Computed values

| Compound | Symmetry | Functional | Theoretical least direct gap [eV] |
|---|---|---|---|
| V₃As₂O₉ | No. 100 | r2SCAN+U+rVV10 | 2.26 |